Calculated properties

formula  space group  method  result
In4Rh2LaBa  Amm2, orthorhombic  r²SCAN  states at the Fermi level per eV per atom of its element (Ba 5d) 0.27; states at the Fermi level per eV per atom of its element (La 5d) 0.45; states at the Fermi level per eV per atom of its element (La 4f) 0.059; states at the Fermi level per eV per atom of its element (Rh 4d) 0.33; states at the Fermi level per eV per atom of its element (In 5s) 0.049; states at the Fermi level per eV per atom of its element (In 5p) 0.28
PuNa2Se3  C2/m, monoclinic  r2SCAN+rVV10  electrons per atom (filled shells, Pu 6d) 2.4; electrons per atom (filled shells, Pu 5f) 5.1; band centre from the valence band top (filled shells, Pu 5f) -1.28 eV; electrons per atom (filled shells, Se 4p) 4.7; band centre from the valence band top (filled shells, Se 4p) -1.63 eV